{"compound": "kermesite (Sb2OS2)", "system": "two-dimensional (2D) nanosheet, 1 layer", "method": "rev-vdW-DF2", "EA [eV]": 3.71}
{"compound": "FePd2Cu", "space_group": "P4/mmm", "method": "DFT-PBEsol", "minimum optical phonon frequency ω_min at the Γ point (imaginary modes negative) [cm⁻¹]": 110.6}
{"compound": "BaPd4B", "space_group": "Pnma, No. 62", "method": "AM05", "electronic density of states near the Fermi level (within about 0.4 eV) [states/eV per atom]": 0.294}
{"compound": "BiInSb2Te6", "space_group": "P1, No. 1", "method": "M11", "theoretical max. energy gap near EF [eV]": 3.749, "theoretical occupied-unoccupied gap [eV]": 3.749}
{"compound": "HfTiSe2Te2", "space_group": "P3m1, No. 156", "method": "DFT (LDA)", "electronic density of states near the Fermi level (within about 0.4 eV) [states/eV per atom]": 0.442}
{"compound": "ZrNiGe", "space_group": "P63mc, No. 186", "system": "(11-20) slab, 6.1 Å film", "method": "r2SCAN+rVV10", "workfunction [eV]": 4.43}
{"compound": "Mn2CoGa", "space_group": "F-43m", "system": "Pt substituting for Co, 1 in 8", "method": "DFT-PBEsol", "remark": "doubtful", "electronic density of states near the Fermi level (within about 0.4 eV) [states/eV per atom]": 0.579, "spin polarization P close to the Fermi level [%]": 48.81, "net spin magnetic moment per cell [μ_B]": 17.05, "largest single-site spin moment (m_max) [μ_B]": 2.644}
{"compound": "EuMg2H6", "space_group": "P4/mmm, No. 123", "system": "neutral Eu_{Mg}, 36-atom cell", "method": "r2SCANh", "theoretical max. energy gap near EF [eV]": 0.879, "theoretical occupied-unoccupied gap [eV]": 0.879, "net spin magnetic moment per cell [μ_B]": 35, "largest single-site spin moment (m_max) [μ_B]": 6.824}